Compound	Space group	Case	Functional	Remark	Result
Sc2IrAgAl4	Amm2	-1.5% (010) biaxial strain	LDA	-	electronic density of states near the Fermi level (within about 0.2 eV) 0.479 states/eV per atom
In2ZnN	Cmcm	-	PBEsol	-	electronic density of states near the Fermi level (within about 0.2 eV) 0.211 states/eV per atom
Zr2Mo2CrC5	R3m	uniaxial [0001] strain of +2%, laterally clamped	r2SCAN	-	electronic density of states near the Fermi level (within about 0.2 eV) 0.254 states/eV per atom; spin polarization near the Fermi level 10.36 %; maximum site-projected spin moment 2.292 μB; energy difference ΔE with respect to the unstrained lattice 6.282 meV atom⁻¹; uniaxial tensile stress (negative in compression) 8.917 GPa
MoRh6Ga	P4/mmm	uniaxial [100] strain of +2.4%, laterally clamped	HSE06	-	electronic density of states near the Fermi level (within about 0.2 eV) 0.414 states/eV per atom; energy difference ΔE with respect to the unstrained lattice 11.17 meV atom⁻¹; uniaxial tensile stress (negative in compression) 10.40 GPa
Y2Fe2CGe2	C2/m	-	LDA	-	electronic density of states near the Fermi level (within about 0.2 eV) 0.531 states/eV per atom
LuAuPd4	F-43m	-	PBEsol	doubtful	electronic density of states near the Fermi level (within about 0.2 eV) 0.608 states/eV per atom
1T-TaS2	P-3m1	-	mTASK	-	electronic density of states near the Fermi level (within about 0.2 eV) 0.435 states/eV per atom; avg. Fermi velocity vF 6.037 10⁵ m/s
InMn2Rh3	P4/mmm	+1.6% uniaxial strain along [001]	LDA (VWN)	-	electronic density of states near the Fermi level (within about 0.2 eV) 0.645 states/eV per atom; spin polarization near the Fermi level 74.54 %; maximum site-projected spin moment 3.353 μB
Pt2Si	I4/mmm	-	LDA (VWN)	-	electronic density of states near the Fermi level (within about 0.2 eV) 0.252 states/eV per atom; avg. Fermi velocity vF 10.44 10⁵ m/s
HfNb2MoC4	C2/m	+1.5% uniaxial strain parallel to [001]	HSE06	-	electronic density of states near the Fermi level (within about 0.2 eV) 0.294 states/eV per atom
V2GaC	P63/mmc	+2% (0001) biaxial strain	r²SCAN+D3(BJ)-ATM+SOC	-	electronic density of states near the Fermi level (within about 0.2 eV) 0.562 states/eV per atom; energy difference ΔE with respect to the unstrained lattice 9.211 meV atom⁻¹; average in-plane stress (σxx + σyy)/2 (tensile > 0) 6.285 GPa
Pt7Pd	Fm-3m	+2.25% (001) biaxial strain	r2SCAN	-	electronic density of states near the Fermi level (within about 0.2 eV) 1.835 states/eV per atom; energy difference ΔE with respect to the unstrained lattice 9.064 meV atom⁻¹
Si3CoPt4	C2/m	-	PBEsol	-	electronic density of states near the Fermi level (within about 0.2 eV) 0.484 states/eV per atom
V5Al	C2/m	-	PBEsol	-	electronic density of states near the Fermi level (within about 0.2 eV) 1.266 states/eV per atom; VRH shear modulus G 50.04 GPa; Young's modulus E in the Hill approximation 137.2 GPa; Hill-averaged Poisson ratio 0.370; longitudinal sound velocity vl (polycrystalline) 6.446 km/s; polycrystalline transverse sound velocity 2.924 km/s
As4Te3	R-3m	-	PBEsol	-	electronic density of states near the Fermi level (within about 0.2 eV) 0.106 states/eV per atom; VRH shear modulus G 35.88 GPa; Young's modulus E in the Hill approximation 88.64 GPa; elastic stiffness coefficient c11 114.0 GPa; elastic stiffness coefficient c12 34.40 GPa; elastic stiffness coefficient c13 37.12 GPa
LaAgAuGa2	P4/nmm	-	WC	-	electronic density of states near the Fermi level (within about 0.2 eV) 0.600 states/eV per atom
LaAgSe	P4/nmm	-	MS2	-	electronic density of states near the Fermi level (within about 0.2 eV) 0.191 states/eV per atom
BaLi2Ga	R-3m	lattice fixed to that of BaCu2Ga	TM	-	electronic density of states near the Fermi level (within about 0.2 eV) 0.617 states/eV per atom; avg. Fermi velocity vF 4.322 10⁵ m/s
Rh3PtCu4	P2/m	-	OFR2	-	electronic density of states near the Fermi level (within about 0.2 eV) 0.909 states/eV per atom
Nb6InSn	Pm-3	-	r²SCAN+rVV10	-	electronic density of states near the Fermi level (within about 0.2 eV) 1.433 states/eV per atom
Mn2FeCo	Imm2	-	HSE03	-	electronic density of states near the Fermi level (within about 0.2 eV) 0.445 states/eV per atom; spin polarization near the Fermi level -54.27 %; maximum site-projected spin moment 3.594 μB
MgZrZn	P4/nmm	-	TM	-	electronic density of states near the Fermi level (within about 0.2 eV) 0.558 states/eV per atom
FePt3Ni2	Cmmm	-	PBEsol	-	electronic density of states near the Fermi level (within about 0.2 eV) 0.931 states/eV per atom; spin polarization near the Fermi level -44.79 %; VRH shear modulus G 108.4 GPa; Young's modulus E in the Hill approximation 283.6 GPa; maximum site-projected spin moment 3.102 μB; Hill-averaged Poisson ratio 0.308
GaAlBi2	P63mc	-	LDA	doubtful	electronic density of states near the Fermi level (within about 0.2 eV) 0.450 states/eV per atom
CsMoSeO6	P312	-	AM05+SOC	-	electronic density of states near the Fermi level (within about 0.2 eV) 0.194 states/eV per atom
AuBiS2	R-3m	lattice fixed to that of AgBiS2	PBEsol	-	electronic density of states near the Fermi level (within about 0.2 eV) 0.189 states/eV per atom; avg. Fermi velocity vF 5.585 10⁵ m/s
CoNiRu6	Cmmm	lattice fixed to that of CoNiCu6	r2SCAN	-	electronic density of states near the Fermi level (within about 0.2 eV) 1.120 states/eV per atom; spin polarization near the Fermi level -7.75 %; maximum site-projected spin moment 1.901 μB
Hf2Fe2In	P4/mbm	lattice fixed to that of Ti2Fe2In	r2SCAN	-	electronic density of states near the Fermi level (within about 0.2 eV) 0.527 states/eV per atom; spin polarization near the Fermi level -15.84 %; maximum site-projected spin moment 1.934 μB
Hf2SnO	Fdd2	under 8 GPa pressure	MS-PBEl	-	electronic density of states near the Fermi level (within about 0.2 eV) 0.264 states/eV per atom
Ti8W	I4/mmm	-	HSEsol	-	electronic density of states near the Fermi level (within about 0.2 eV) 1.323 states/eV per atom
MnCo2In	Fm-3m	-	HSE06	-	electronic density of states near the Fermi level (within about 0.2 eV) 0.244 states/eV per atom; spin polarization near the Fermi level -1.26 %; maximum site-projected spin moment 4.176 μB
PtCu3	Pm-3m	-1.5% uniaxial strain parallel to [110]	LDA (VWN)	-	electronic density of states near the Fermi level (within about 0.2 eV) 0.472 states/eV per atom